First-principles data

At the HSE06 + spin-orbit coupling level, an InP/Hg0.125Cd0.75Mg0.125S heterostructure grown on InP(110) (remark: this method failed a lab check: barrier for electrons) shows a conduction band offset ΔE_c (positive if lower in the first layer) of -0.226 eV.
At the r2SCAN+rVV10 level, F-43m AlSb(111)A with a R-3 NiTiO3(0001) overlayer, coincidence cell 2 shows a work of separation of 1.70 J m-2, a minimum interfacial distance of 1.82 Å and an interface dipole Δ of -1.06 eV.